Simulation summary

1. CdZnGeO₄ (space group Cmcm, No. 63), neutral oxygen vacancy defect (4-fold site), 28 atoms/cell: DFT (r2SCAN) (remark: doubtful: the result may have an error that comes from the set-up or the analysis) average displacement of first-nearest-neighbor atoms away from the defect site -0.305 Å
2. ZrTi₂Al₅ (space group C2/m, No. 12), neutral aluminum vacancy defect (next to 6 Al, 4 Ti and 2 Zr), 32 atoms/cell: DFT (r2SCAN) average displacement of first-nearest-neighbor atoms away from the defect site -0.007 Å, maximum atomic displacement in the host lattice 0.046 Å